r2SCAN+rVV10 run on Na6HgBi5 (space group Cmmm) finished: crystal elongation from the Wulff construction = 1.3, flatness of the Wulff polyhedron = 1.012, Wulff area fraction of the main facet family = 45 %, weighted surface energy of the Wulff shape = 0.40 J m-2, energy of formation for a particle 5 nanometres in size = -0.273 eV/atom, sphericity (Wulff construction) = 0.91
r2SCAN+rVV10 run on tetragonal Nb₅Se₄ (space group I4/m, tetragonal) finished: crystal elongation from the Wulff construction = 1.62, flatness of the Wulff polyhedron = 1, Wulff area fraction of the main facet family = 41 %, weighted surface energy of the Wulff shape = 1.02 J m-2, energy of formation for a particle 5 nanometres in size = -0.659 eV/atom, sphericity (Wulff construction) = 0.90
r2SCAN run on rhombohedral ZrNbC₂ (space group R-3m, rhombohedral) finished: crystal elongation from the Wulff construction = 1, flatness of the Wulff polyhedron = 1, Wulff area fraction of the main facet family = 100 %, weighted surface energy of the Wulff shape = 1.58 J m-2, energy of formation for a particle 5 nanometres in size = -0.667 eV/atom, sphericity (Wulff construction) = 0.81
r2SCAN run on cubic CrIr₃ (space group Pm-3m, cubic) finished: crystal elongation from the Wulff construction = 1, flatness of the Wulff polyhedron = 1, Wulff area fraction of the main facet family = 55 %, weighted surface energy of the Wulff shape = 2.842 J m-2, energy of formation for a particle 5 nanometres in size = 0.063 eV/atom, sphericity (Wulff construction) = 0.94
r2SCAN run on Zr2CuSb3 (space group P-4m2) (remark: with most of the surface rearranged) finished: crystal elongation from the Wulff construction = 1, flatness of the Wulff polyhedron = 1.329, Wulff area fraction of the main facet family = 38 %, weighted surface energy of the Wulff shape = 0.87 J m-2, energy of formation for a particle 5 nanometres in size = -0.367 eV/atom, sphericity (Wulff construction) = 0.90
r2SCAN run on hexagonal Nb₃GaC₂ (space group P6₃/mmc, hexagonal) finished: crystal elongation from the Wulff construction = 1.25, flatness of the Wulff polyhedron = 1, Wulff area fraction of the main facet family = 44 %, weighted surface energy of the Wulff shape = 2.225 J m-2, energy of formation for a particle 5 nanometres in size = -0.401 eV/atom, sphericity (Wulff construction) = 0.92
r2SCAN run on hexagonal Fe₃Ni₁₃ (space group P-6m2, hexagonal) finished: crystal elongation from the Wulff construction = 1, flatness of the Wulff polyhedron = 1.04, Wulff area fraction of the main facet family = 37 %, weighted surface energy of the Wulff shape = 2.35 J m-2, energy of formation for a particle 5 nanometres in size = 0.122 eV/atom, sphericity (Wulff construction) = 0.94
r2SCAN+rVV10 run on pyrochlore yttrium hafnate (remark: with most of the surface rearranged) finished: crystal elongation from the Wulff construction = 1, flatness of the Wulff polyhedron = 1, Wulff area fraction of the main facet family = 100 %, weighted surface energy of the Wulff shape = 1.50 J m-2, energy of formation for a particle 5 nanometres in size = -3.734 eV/atom, sphericity (Wulff construction) = 0.927
r2SCAN run on rhombohedral Ba₃Co₁₀O₁₇ (space group R-3m, rhombohedral) finished: crystal elongation from the Wulff construction = 1, flatness of the Wulff polyhedron = 1.48, weighted surface energy of the Wulff shape = 1.07 J m-2, energy of formation for a particle 5 nanometres in size = -1.557 eV/atom
r2SCAN run on Nb2Si (space group I4/mcm) finished: crystal elongation from the Wulff construction = 1, flatness of the Wulff polyhedron = 1.12, weighted surface energy of the Wulff shape = 2.545 J m-2, energy of formation for a particle 5 nanometres in size = -0.311 eV/atom, sphericity (Wulff construction) = 0.97
r2SCAN+rVV10 run on Fe6ZnInN2 (space group Fm-3m) finished: crystal elongation from the Wulff construction = 1, flatness of the Wulff polyhedron = 1, weighted surface energy of the Wulff shape = 1.742 J m-2, energy of formation for a particle 5 nanometres in size = 0.110 eV/atom, sphericity (Wulff construction) = 0.97
r2SCAN run on tetragonal TaCuGa₂ (space group P4/mmm, tetragonal) finished: crystal elongation from the Wulff construction = 1.11, flatness of the Wulff polyhedron = 1, weighted surface energy of the Wulff shape = 1.65 J m-2, energy of formation for a particle 5 nanometres in size = -0.008 eV/atom, sphericity (Wulff construction) = 0.93
r2SCAN run on trigonal TiCr₃Ge₂C₂ (space group P3m1, trigonal) finished: crystal elongation from the Wulff construction = 1.19, flatness of the Wulff polyhedron = 1, Wulff area fraction of the main facet family = 34 %, weighted surface energy of the Wulff shape = 1.85 J m-2, energy of formation for a particle 5 nanometres in size = -0.073 eV/atom, sphericity (Wulff construction) = 0.93
r2SCAN run on tetragonal Zr₅Ge₄ (space group P4₁2₁2, tetragonal) finished: crystal elongation from the Wulff construction = 1.07, flatness of the Wulff polyhedron = 1, Wulff area fraction of the main facet family = 40 %, weighted surface energy of the Wulff shape = 1.715 J m-2, energy of formation for a particle 5 nanometres in size = -0.663 eV/atom, sphericity (Wulff construction) = 0.96
r2SCAN run on delta′-dititanium nitride finished: crystal elongation from the Wulff construction = 1.01, flatness of the Wulff polyhedron = 1, Wulff area fraction of the main facet family = 54 %, weighted surface energy of the Wulff shape = 2.18 J m-2, energy of formation for a particle 5 nanometres in size = -1.205 eV/atom, sphericity (Wulff construction) = 0.87
r2SCAN run on orthorhombic IrGe (space group Pnma, orthorhombic) finished: crystal elongation from the Wulff construction = 1.13, flatness of the Wulff polyhedron = 1.12, Wulff area fraction of the main facet family = 36 %, weighted surface energy of the Wulff shape = 1.617 J m-2, energy of formation for a particle 5 nanometres in size = -0.132 eV/atom, sphericity (Wulff construction) = 0.93
r2SCAN+rVV10 run on orthorhombic Ba₂La₂O₅ (space group Pnma, orthorhombic) (remark: with most of the surface rearranged) finished: crystal elongation from the Wulff construction = 1.04, flatness of the Wulff polyhedron = 1.038, Wulff area fraction of the main facet family = 49 %, weighted surface energy of the Wulff shape = 0.87 J m-2, energy of formation for a particle 5 nanometres in size = -3.114 eV/atom, sphericity (Wulff construction) = 0.94
r2SCAN+rVV10 run on orthorhombic InNb₂S₄ (space group Imm2, orthorhombic) finished: crystal elongation from the Wulff construction = 1.09, flatness of the Wulff polyhedron = 4.136, Wulff area fraction of the main facet family = 59 %, weighted surface energy of the Wulff shape = 0.44 J m-2, energy of formation for a particle 5 nanometres in size = -1.042 eV/atom, sphericity (Wulff construction) = 0.67
r2SCAN+rVV10 run on tetragonal ordered CdTe₀.₅S₀.₅ (space group I-42d, tetragonal) finished: crystal elongation from the Wulff construction = 1, flatness of the Wulff polyhedron = 1.01, Wulff area fraction of the main facet family = 64 %, weighted surface energy of the Wulff shape = 0.452 J m-2, energy of formation for a particle 5 nanometres in size = -0.522 eV/atom, sphericity (Wulff construction) = 0.91
r2SCAN+rVV10 run on Li5ReN4 (space group Pmmn) finished: crystal elongation from the Wulff construction = 1.03, flatness of the Wulff polyhedron = 1.34, Wulff area fraction of the main facet family = 36 %, weighted surface energy of the Wulff shape = 0.96 J m-2, energy of formation for a particle 5 nanometres in size = -0.723 eV/atom, sphericity (Wulff construction) = 0.90
r2SCAN run on hexagonal GdNi₅ (space group P6/mmm, hexagonal) finished: crystal elongation from the Wulff construction = 1.09, flatness of the Wulff polyhedron = 1, Wulff area fraction of the main facet family = 32 %, weighted surface energy of the Wulff shape = 2.08 J m-2, energy of formation for a particle 5 nanometres in size = -0.061 eV/atom, sphericity (Wulff construction) = 0.98
r2SCAN run on orthorhombic CsUSbO₆ (space group Imma, orthorhombic) (remark: with most of the surface rearranged) finished: crystal elongation from the Wulff construction = 1.09, flatness of the Wulff polyhedron = 1.03, weighted surface energy of the Wulff shape = 0.906 J m-2, energy of formation for a particle 5 nanometres in size = -2.362 eV/atom
r2SCAN+rVV10 run on tetragonal ordered Mg₀.₂₅Hg₀.₂₅Zn₀.₅Se (space group I-42m, tetragonal) finished: crystal elongation from the Wulff construction = 1, flatness of the Wulff polyhedron = 1.002, Wulff area fraction of the main facet family = 67 %, weighted surface energy of the Wulff shape = 0.50 J m-2, energy of formation for a particle 5 nanometres in size = -0.715 eV/atom, sphericity (Wulff construction) = 0.91
r2SCAN run on hexagonal ScAuGe (space group P6₃mc, hexagonal) finished: crystal elongation from the Wulff construction = 1, flatness of the Wulff polyhedron = 1.15, Wulff area fraction of the main facet family = 35 %, weighted surface energy of the Wulff shape = 1.331 J m-2, energy of formation for a particle 5 nanometres in size = -0.595 eV/atom, sphericity (Wulff construction) = 0.97
r2SCAN run on hexagonal NbFe₆Ge₆ (space group P6/mmm, hexagonal) finished: crystal elongation from the Wulff construction = 1, flatness of the Wulff polyhedron = 1.11, weighted surface energy of the Wulff shape = 1.35 J m-2, energy of formation for a particle 5 nanometres in size = 0.034 eV/atom, sphericity (Wulff construction) = 0.93
r2SCAN run on TiTa4S10 (space group R3m) finished: crystal elongation from the Wulff construction = 1, Wulff area fraction of the main facet family = 88 %
r2SCAN+rVV10 run on orthorhombic tetraindium triselenide (In₄Se₃) (space group Pnnm, orthorhombic) finished: crystal elongation from the Wulff construction = 1.24, flatness of the Wulff polyhedron = 1.11, Wulff area fraction of the main facet family = 23 %, weighted surface energy of the Wulff shape = 0.48 J m-2, energy of formation for a particle 5 nanometres in size = -0.445 eV/atom, sphericity (Wulff construction) = 0.93
r2SCAN run on monoclinic ordered In₀.₅GaAl₀.₅O₃ (space group C2/c, monoclinic) finished: crystal elongation from the Wulff construction = 1.05, flatness of the Wulff polyhedron = 1.12, Wulff area fraction of the main facet family = 28 %, weighted surface energy of the Wulff shape = 1.183 J m-2, energy of formation for a particle 5 nanometres in size = -2.189 eV/atom, sphericity (Wulff construction) = 0.92
r2SCAN run on UNi4Zn (space group F-43m) finished: crystal elongation from the Wulff construction = 1, flatness of the Wulff polyhedron = 1, weighted surface energy of the Wulff shape = 1.98 J m-2, energy of formation for a particle 5 nanometres in size = -0.062 eV/atom, sphericity (Wulff construction) = 0.98
r2SCAN run on tetragonal Y₃C₄ (space group P4/mnc, tetragonal) finished: crystal elongation from the Wulff construction = 1.25, flatness of the Wulff polyhedron = 1, Wulff area fraction of the main facet family = 42 %, weighted surface energy of the Wulff shape = 1.35 J m-2, energy of formation for a particle 5 nanometres in size = -0.308 eV/atom, sphericity (Wulff construction) = 0.91
r2SCAN run on tetragonal Sm₂BiO₂ (space group I4/mmm, tetragonal) finished: crystal elongation from the Wulff construction = 1.01, flatness of the Wulff polyhedron = 1, Wulff area fraction of the main facet family = 51 %, weighted surface energy of the Wulff shape = 0.83 J m-2, energy of formation for a particle 5 nanometres in size = -2.742 eV/atom, sphericity (Wulff construction) = 0.90
r2SCAN+rVV10 run on hexagonal Ti₃Nb₂Ge₃ (space group P6₃/mcm, hexagonal) finished: crystal elongation from the Wulff construction = 1, flatness of the Wulff polyhedron = 1.16, Wulff area fraction of the main facet family = 32 %, weighted surface energy of the Wulff shape = 2.27 J m-2, energy of formation for a particle 5 nanometres in size = -0.370 eV/atom, sphericity (Wulff construction) = 0.97